DFT results

Compound; Symmetry; Case; Method; Remark; Result
Na2Li2OS; R3m; -; MACE-MPA-0 (machine-learned potential); -; "C11 -361.3 GPa; C12 433.6 GPa; C13 24.26 GPa; C33 70.56 GPa; C44 -40.31 GPa"
Ga₄SbP₄As; #160; -; PET-MAD-S 1.6 (machine-learned potential); -; "C11 107.7 GPa; C12 57.78 GPa; C13 30.11 GPa; C33 121.1 GPa; C44 -111.3 GPa"
YPb₂Ge₂; #164; -; PET-MAD-S 1.6 (machine-learned potential); -; "C11 81.83 GPa; C12 26.99 GPa; C13 19.47 GPa; C33 37.38 GPa; C44 -1.19 GPa"
AsS; #225; -; PBE; -; "C11 117.5 GPa; C12 53.78 GPa; C44 -3.38 GPa"
PbSe; F-43m; -; PBE; doubtful: the cell is unstable against strain in DFT; "C11 33.53 GPa; C12 29.30 GPa; C44 -4.71 GPa"
CdSbInS4; I-4; -; PET-OMAD-S (machine-learned potential); -; "C11 29.33 GPa; C12 26.44 GPa; C13 16.23 GPa; C33 29.18 GPa; C44 -88.99 GPa"
LaScO₃; #156; on the lattice of LaLuO3; MACE-MPA-0 (machine-learned potential); -; "C11 142.6 GPa; C12 107.7 GPa; C13 43.11 GPa; C33 80.28 GPa; C44 38.60 GPa"
Ge3Hf3N8; R3; -; PET-OMAD-S (machine-learned potential); -; "C11 194.5 GPa; C12 105.2 GPa; C13 121.7 GPa; C33 276.3 GPa; C44 39.16 GPa"
Ni₂NCl; #115; -; MACE-MPA-0 (machine-learned potential); -; "C11 93.01 GPa; C12 56.77 GPa; C13 54.24 GPa; C33 113.7 GPa; C44 -11.58 GPa"
Ag3Cu3Al2; R-3m; -; PET-OMat-S (machine-learned potential); -; "C11 173.8 GPa; C12 86.03 GPa; C13 79.12 GPa; C33 131.1 GPa; C44 17.40 GPa"
Mg2PdIn; F-43m; -; MACE-MPA-0 (machine-learned potential); -; "C11 58.22 GPa; C12 68.57 GPa; C44 49.42 GPa"
Cu2CdWO4; I4mm; -; SevenNet-0 (machine-learned potential); -; "C11 79.08 GPa; C12 47.68 GPa; C13 16.94 GPa; C33 16.34 GPa; C44 0.94 GPa"
Ti₂PtZn; #123; -; MACE-MPA-0 (machine-learned potential); -; "C11 134.7 GPa; C12 141.9 GPa; C13 112.7 GPa; C33 176.6 GPa; C44 70.25 GPa"
body-centered cubic Pb; -; -; r²SCAN; doubtful: the cell is unstable against strain in DFT; "C11 28.83 GPa; C12 51.58 GPa; C44 16.39 GPa"
Pb₂Ru₂O₅; #123; -; MACE-MPA-0 (machine-learned potential); -; "C11 240.6 GPa; C12 131.6 GPa; C13 113.2 GPa; C33 149.4 GPa; C44 -18.62 GPa"
WCo₃; #221; -; EAM (force field); -; "C11 162.7 GPa; C12 211.5 GPa; C44 123.1 GPa"
GdPtHgZn; #216; -; PET-OMat-S (machine-learned potential); -; "C11 87.70 GPa; C12 77.74 GPa; C44 -76.26 GPa"
HfZr₂SnSe₈; #82; -; MACE-MPA-0 (machine-learned potential); -; "C11 117.6 GPa; C12 51.00 GPa; C13 43.34 GPa; C33 90.63 GPa; C44 -1.80 GPa"
WRhCd₂; #225; on the lattice of MnRhCd2; MACE-MPA-0 (machine-learned potential); -; "C11 144.9 GPa; C12 150.4 GPa; C44 115.0 GPa"
MoAl₂; #225; -; PET-OMat-S (machine-learned potential); -; "C11 60.23 GPa; C12 95.62 GPa; C44 -23.46 GPa"
AuAgHg₂; #225; -; MACE-MPA-0 (machine-learned potential); -; "C11 53.55 GPa; C12 69.16 GPa; C44 12.05 GPa"
TaNbN₂; #156; -; PET-OMat-S (machine-learned potential); -; "C11 209.9 GPa; C12 200.6 GPa; C13 197.0 GPa; C33 439.0 GPa; C44 -65.17 GPa"
Au₃AgIn; #156; -; PET-OMat-S (machine-learned potential); -; "C11 90.93 GPa; C12 101.7 GPa; C13 69.67 GPa; C33 125.8 GPa; C44 5.69 GPa"
As2O3; P-3m1; -; AM05; -; "C11 189.7 GPa; C12 138.4 GPa; C13 125.5 GPa; C33 170.9 GPa; C44 13.40 GPa"